DFT results

ordered Hf$_{0.5}$Zr$_{0.5}$S$_2$ in C2/c, nanosheet, N = 2 layers by HISS+SOC -> theoretical lowest direct band-gap energy E$_{dir}$ 2.338 eV